Computed values

SrVOF₅ (Pbcm, No. 57) by r2SCAN → electrons per atom (filled shells, V 3d) 2.7, band centre from the valence band top (filled shells, V 3d) -3.00 eV, electrons per atom (filled shells, O 2p) 4.4, band centre from the valence band top (filled shells, O 2p) -1.23 eV, electrons per atom (filled shells, F 2p) 5.6, band centre from the valence band top (filled shells, F 2p) -1.99 eV
Rb₂AcUS₄ (P2/m, No. 10) by r²SCAN+rVV10 → electrons per atom (filled shells, Rb 4p) 6.0, band centre from the valence band top (filled shells, Rb 4p) -12.41 eV, electrons per atom (filled shells, Ac 6d) 1.8, electrons per atom (filled shells, Ac 5f) 0.4, band centre from the valence band top (filled shells, Ac 5f) -3.38 eV, electrons per atom (filled shells, U 6d) 1.9
ScHf₄Ti (C2, No. 5) by r2SCAN → electrons per atom (filled shells, Sc 3d) 1.8, band centre from the Fermi level (filled shells, Sc 3d) -1.38 eV, electrons per atom (filled shells, Hf 5d) 3.1, band centre from the Fermi level (filled shells, Hf 5d) -1.53 eV, electrons per atom (filled shells, Ti 3d) 2.8, band centre from the Fermi level (filled shells, Ti 3d) -1.16 eV
Pt₇AuBi₂Sb₂ (I4/mmm, No. 139) by r2SCAN → electrons per atom (filled shells, Bi 6p) 3.0, band centre from the Fermi level (filled shells, Bi 6p) -3.51 eV, electrons per atom (filled shells, Sb 5s) 1.7, band centre from the Fermi level (filled shells, Sb 5s) -9.94 eV, electrons per atom (filled shells, Sb 5p) 3.1, band centre from the Fermi level (filled shells, Sb 5p) -4.09 eV
RbNa₂LaBr₆ (R3, No. 146) by r²SCAN+rVV10 → electrons per atom (filled shells, Rb 4p) 6.0, band centre from the valence band top (filled shells, Rb 4p) -8.78 eV, electrons per atom (filled shells, La 5d) 1.6, electrons per atom (filled shells, La 4f) 0.2, band centre from the valence band top (filled shells, La 4f) -0.56 eV, electrons per atom (filled shells, Br 4p) 5.6
LaAuGe₃ (I4mm, No. 107) by r2SCAN → electrons per atom (filled shells, La 5d) 2.0, band centre from the Fermi level (filled shells, La 5d) -3.30 eV, electrons per atom (filled shells, La 4f) 0.2, band centre from the Fermi level (filled shells, La 4f) -1.66 eV, electrons per atom (filled shells, Au 5d) 9.5, band centre from the Fermi level (filled shells, Au 5d) -5.77 eV
LaYAgAu (Amm2, No. 38) by r2SCAN → electrons per atom (filled shells, La 5d) 2.4, band centre from the Fermi level (filled shells, La 5d) -2.05 eV, electrons per atom (filled shells, La 4f) 0.2, band centre from the Fermi level (filled shells, La 4f) -1.93 eV, electrons per atom (filled shells, Y 4d) 2.0, band centre from the Fermi level (filled shells, Y 4d) -1.92 eV
Rb₅Ce₂Br₁₂ (C2/m, No. 12) by r²SCAN+U → electrons per atom (filled shells, Rb 4p) 6.0, band centre from the Fermi level (filled shells, Rb 4p) -9.97 eV, electrons per atom (filled shells, Ce 5d) 1.8, electrons per atom (filled shells, Ce 4f) 1.0, band centre from the Fermi level (filled shells, Ce 4f) -0.64 eV, electrons per atom (filled shells, Br 4p) 5.5
CdP6N12H4 (Cmce) by r2SCAN → electrons per atom (filled shells, Cd 4d) 10, band centre from the valence band top (filled shells, Cd 4d) -6.35 eV, electrons per atom (filled shells, P 3p) 1.5, band centre from the valence band top (filled shells, P 3p) -6.79 eV, electrons per atom (filled shells, N 2p) 4.4, band centre from the valence band top (filled shells, N 2p) -3.69 eV
Sc₅ZnSn₃ (P6₃/mcm, No. 193) by r2SCAN → electrons per atom (filled shells, Sc 3d) 1.9, band centre from the Fermi level (filled shells, Sc 3d) -1.61 eV, electrons per atom (filled shells, Zn 3d) 9.9, band centre from the Fermi level (filled shells, Zn 3d) -7.59 eV, electrons per atom (filled shells, Sn 5s) 1.4, band centre from the Fermi level (filled shells, Sn 5s) -7.74 eV
Y2ZnGa3 (P3m1) by r2SCAN → electrons per atom (filled shells, Y 4d) 2.2, band centre from the Fermi level (filled shells, Y 4d) -2.26 eV, electrons per atom (filled shells, Zn 3d) 9.9, band centre from the Fermi level (filled shells, Zn 3d) -7.59 eV, electrons per atom (filled shells, Ga 4s) 1.1, band centre from the Fermi level (filled shells, Ga 4s) -7.06 eV
Cs₂Al(NO₃)₅ (P3₁21, No. 152) by r2SCAN → electrons per atom (filled shells, Cs 5p) 6.0, band centre from the valence band top (filled shells, Cs 5p) -5.40 eV, electrons per atom (filled shells, Al 3p) 0.8, band centre from the valence band top (filled shells, Al 3p) -7.60 eV, electrons per atom (filled shells, N 2p) 1.8, band centre from the valence band top (filled shells, N 2p) -7.74 eV
MnCrSnCl₆ (Cc, No. 9) by r²SCAN+U+rVV10 → electrons per atom (filled shells, Sn 5p) 1.3, electrons per atom (filled shells, Cl 3p) 5.5, band centre from the valence band top (filled shells, Cl 3p) -3.79 eV
ZnCr₂O(PO₄)₂ (Pnma, No. 62) by r²SCAN+U → electrons per atom (filled shells, Zn 3d) 10, band centre from the valence band top (filled shells, Zn 3d) -6.30 eV, electrons per atom (filled shells, Cr 3d) 4.0, band centre from the valence band top (filled shells, Cr 3d) -2.86 eV, electrons per atom (filled shells, P 3p) 1.0, band centre from the valence band top (filled shells, P 3p) -6.97 eV
Co₃Rh₃Pt₂ (Pmmm, No. 47) by r2SCAN → electrons per atom (filled shells, Co 3d) 7.6, band centre from the Fermi level (filled shells, Co 3d) -2.84 eV, electrons per atom (filled shells, Rh 4d) 8.3, band centre from the Fermi level (filled shells, Rh 4d) -2.90 eV, electrons per atom (filled shells, Pt 5d) 9.0, band centre from the Fermi level (filled shells, Pt 5d) -3.76 eV
PbFe(BO₃)₂ (R-3, No. 148) by r²SCAN+U → electrons per atom (filled shells, B 2p) 1.0, band centre from the Fermi level (filled shells, B 2p) -5.49 eV, electrons per atom (filled shells, O 2p) 5.0, band centre from the Fermi level (filled shells, O 2p) -3.97 eV
ScPt₂Au (P4/mmm, No. 123) by r2SCAN → electrons per atom (filled shells, Sc 3d) 1.8, band centre from the Fermi level (filled shells, Sc 3d) -3.99 eV, electrons per atom (filled shells, Pt 5d) 9.1, band centre from the Fermi level (filled shells, Pt 5d) -3.94 eV, electrons per atom (filled shells, Au 5d) 9.6, band centre from the Fermi level (filled shells, Au 5d) -5.74 eV
Rb₂K₄AuO (P1, No. 1) by r2SCAN → electrons per atom (filled shells, O 2p) 5.4, band centre from the Fermi level (filled shells, O 2p) -2.07 eV
Tl₂BaThBr₈ (Pmmm, No. 47) by r²SCAN+rVV10 → electrons per atom (filled shells, Th 5f) 0.6, band centre from the valence band top (filled shells, Th 5f) -1.73 eV, electrons per atom (filled shells, Br 4p) 5.4, band centre from the valence band top (filled shells, Br 4p) -1.92 eV
C₂₄H₂₆O₆S₂ (P-1, No. 2) by r²SCAN+rVV10 → electrons per atom (filled shells, C 2p) 2.8, band centre from the valence band top (filled shells, C 2p) -4.67 eV, electrons per atom (filled shells, H 1s) 0.6, band centre from the valence band top (filled shells, H 1s) -5.61 eV, electrons per atom (filled shells, O 2p) 4.7, band centre from the valence band top (filled shells, O 2p) -3.63 eV
Cs₂AgAsSe₄ (P-1, No. 2) by r²SCAN+rVV10 → electrons per atom (filled shells, Cs 5p) 6.0, band centre from the valence band top (filled shells, Cs 5p) -8.06 eV, electrons per atom (filled shells, Ag 4d) 9.8, band centre from the valence band top (filled shells, Ag 4d) -3.03 eV, electrons per atom (filled shells, As 4s) 1.5, band centre from the valence band top (filled shells, As 4s) -12.36 eV
Mg₅Rh₆Sb (Immm, No. 71) by r2SCAN → electrons per atom (filled shells, Rh 4d) 8.8, band centre from the Fermi level (filled shells, Rh 4d) -2.08 eV, electrons per atom (filled shells, Sb 5s) 1.5, band centre from the Fermi level (filled shells, Sb 5s) -10.69 eV, electrons per atom (filled shells, Sb 5p) 3.4, band centre from the Fermi level (filled shells, Sb 5p) -4.74 eV
TlSmMo₂O₈ (Pbcn, No. 60) by r2SCAN → electrons per atom (filled shells, Mo 4d) 3.4, band centre from the valence band top (filled shells, Mo 4d) -4.04 eV, electrons per atom (filled shells, O 2p) 4.7, band centre from the valence band top (filled shells, O 2p) -2.32 eV
LaMnInS₃ (Pnma, No. 62) by r2SCAN → electrons per atom (filled shells, La 5d) 1.7, electrons per atom (filled shells, La 4f) 0.2, band centre from the valence band top (filled shells, La 4f) -1.90 eV, electrons per atom (filled shells, Mn 3d) 5.3, band centre from the valence band top (filled shells, Mn 3d) -2.90 eV, electrons per atom (filled shells, In 5s) 1.9
Zr₂Rh₅Ir (Pbam, No. 55) by r2SCAN → electrons per atom (filled shells, Zr 4d) 2.9, band centre from the Fermi level (filled shells, Zr 4d) -2.94 eV, electrons per atom (filled shells, Rh 4d) 8.2, band centre from the Fermi level (filled shells, Rh 4d) -2.62 eV, electrons per atom (filled shells, Ir 5d) 7.9, band centre from the Fermi level (filled shells, Ir 5d) -2.92 eV
Cs₂BaPu₂O₇ (I4/mmm, No. 139) by r²SCAN+U → electrons per atom (filled shells, Pu 5f) 4.7, band centre from the valence band top (filled shells, Pu 5f) -1.75 eV, electrons per atom (filled shells, O 2p) 4.8, band centre from the valence band top (filled shells, O 2p) -2.23 eV
Y₄N₂Te₃ (Pnna, No. 52) by r²SCAN+rVV10 → electrons per atom (filled shells, Y 4d) 1.6, band centre from the valence band top (filled shells, Y 4d) -2.39 eV, electrons per atom (filled shells, N 2p) 4.1, band centre from the valence band top (filled shells, N 2p) -2.18 eV, electrons per atom (filled shells, Te 5s) 1.7, band centre from the valence band top (filled shells, Te 5s) -10.44 eV
Bi₂CoO₆ (P321, No. 150) by r²SCAN+U → electrons per atom (filled shells, O 2p) 4.9, band centre from the Fermi level (filled shells, O 2p) -3.56 eV
CuMgGeO4 (Imma) by r²SCAN+U → electrons per atom (filled shells, O 2p) 5.2, band centre from the valence band top (filled shells, O 2p) -3.48 eV
chromium niobate (CrNbO₄) (Pbcn, No. 60) by r²SCAN+U → electrons per atom (filled shells, Cr 3d) 4.0, band centre from the valence band top (filled shells, Cr 3d) -2.46 eV, electrons per atom (filled shells, Nb 4d) 2.5, band centre from the valence band top (filled shells, Nb 4d) -5.02 eV, electrons per atom (filled shells, O 2p) 4.9, band centre from the valence band top (filled shells, O 2p) -3.71 eV
Fe6Ge2B (P-62m) by r2SCAN → electrons per atom (filled shells, Fe 3d) 6.8, band centre from the Fermi level (filled shells, Fe 3d) -2.90 eV, electrons per atom (filled shells, Ge 4s) 1.4, band centre from the Fermi level (filled shells, Ge 4s) -10.08 eV, electrons per atom (filled shells, Ge 4p) 3.2, band centre from the Fermi level (filled shells, Ge 4p) -4.64 eV
Sr₂CaPd₂ (Immm, No. 71) by r2SCAN → electrons per atom (filled shells, Pd 4d) 9.7, band centre from the Fermi level (filled shells, Pd 4d) -2.72 eV